First-principles data

When cubic TiIn31P32 (space group P-43m) is calculated with r2SCAN+rVV10, the largest atomic moment is 0.72 μB, the magnetisation is 0.00 T and the lead of parallel spins over the best other order is -9 meV per magnetic atom.